Formula & Space group & System & Functional & Work function [eV] \\
\hline
MgRh2 & - & (10-10) film, about 13 Å thick, with In for the outermost Mg & HSE12s & 4.5 \\
HfAgCuIn & No. 216 & (110) facet, film thickness 11.5 Å & r2SCAN & 4.5 \\
Au2GeSb & R-3m & (11-20) surface, 5.9 Å film & r2SCAN & 4.8 \\
TaAu$_{5}$ & No. 12 & (100) facet, film thickness 17.9 Å & HISS & 4.4 \\